{"formula": "MoWZn₂N₄", "sg": "P-6m2", "xc": "DFT-HSE06", "theoretical smallest direct gap [eV]": 2.311}
{"formula": "RhKO₂", "sg": "P6₃/mmc", "xc": "WC", "theoretical smallest direct gap [eV]": 1.583}
{"formula": "SrLi₂S₂", "sg": "P-3m1", "xc": "evGW0@PBEsol", "theoretical smallest direct gap [eV]": 5.525}
{"formula": "BeO", "sg": "F-43m", "case": "+2% biaxial strain in the (110) plane", "measured": "unstrained BeO (P63mc): band gap = 10.5 eV (300 K, average over anisotropy)", "xc": "MS2", "theoretical smallest direct gap [eV]": 7.680}